bare (111)-oriented gold surface, ordered monolayer of the thiol C12H10S (R-SH → RS* + ½ H2, R = biphenyl-4-yl), 4.58 molecules per square nanometre, with 2 in the computational cell by optB88-vdW on rev-vdW-DF2 geometries (remark: not checked against measurements; noisy by about 0.05 eV; without the herringbone reconstruction) -> substrate workfunction (WF) before SAM deposition 5.49 eV
bare (111)-oriented copper surface, ordered monolayer of the thiol C10H5F17S (R-SH → RS* + ½ H2, R = 1H,1H,2H,2H-perfluorodecyl), 3.04 molecules per square nanometre, with 1 in the computational cell by BEEF-vdW on rev-vdW-DF2 geometries (remark: not checked against measurements) -> substrate workfunction (WF) before SAM deposition 4.98 eV